First-principles data

At the r2SCAN meta-GGA level, P at the Σ7 (213̄0)[0001] STGB of Ru (hcp) (substituting for Ru, 3.28 solute atoms per nm²) (remark: the solute changed the boundary's structure) shows a nearest-neighbor P-Ru distance (shortest) of 2.30 angstrom, a Bader charge of the P solute of -0.31 e and an expansion normal to the boundary relative to the clean boundary of -0.18 angstrom.